Pt5NiAu4 [P4/mmm]
functional: DFT-PBEsol
ΔE_f: 0.0 eV/atom

Sc6ZrTi [Pmm2]
functional: SOGGA11
remark: doubtful: it includes the strain energy of another functional's geometry
ΔE_f: 0.1 eV/atom

InGa3P2Sb2 [I-4m2]
functional: DFT-PBEsol
ΔE_f: -0.1 eV/atom

ordered Sc0.625Ga0.375N [P2/m]
functional: mBEEF
remark: doubtful: it includes the strain energy of another functional's geometry
ΔE_f: -1.3 eV/atom

Na2InH5 [P4/mmm]
functional: N12
ΔE_f: 0.2 eV/atom

LuAuAg [I4mm]
functional: hybrid DFT (HSE06)
ΔE_f: -0.6 eV/atom

MnVCl4I2 [C2/m]
functional: rVV10
ΔE_f: -1.1 eV/atom

La2Mg6SiGe [Amm2]
functional: hybrid DFT (HSE06)
ΔE_f: -0.4 eV/atom